Simulation summary

Substitutional Fe on the Ga site at the Ga core of the undissociated 60° dislocation in cubic gallium monoarsenide (GaAs) [F4̄3m] (Burgers vector 1/2⟨110⟩, line along ⟨110⟩, glide plane (111), core structure: glide set, with a 5/7 ring and a single period, one defect per 16.0 Å of line) was studied in HSE06 on r²SCAN geometries (remark: the same calculation in r2SCAN missed its lab check in Si; includes the potential of a charged line, which depends on the cell), where its binding energy to the dislocation (positive = attractive) at a Fermi level 0.17 eV above the VBM equals 0.53 eV and its binding energy to the dislocation (positive = attractive) at a Fermi level 1.08 eV above the VBM equals 0.53 eV. Within dielectric-dependent r²SCAN hybrid on r²SCAN geometries, Se_Si at a Lomer edge dislocation in cubic elemental silicon (Si) [Fd3̄m] (Burgers vector 1/2⟨110⟩, line along ⟨110⟩, glide plane (001), core structure: 5/7 ring, one defect per 15.4 Å of line) (remark: the same calculation in r2SCAN missed its lab check; may be much too strong, as the cell's other dislocations add to the shear; the crystal between the cell's cores is strongly sheared) is found to have an Eb to the dislocation (q = +1, Eb > 0 attractive) of 0.94 eV.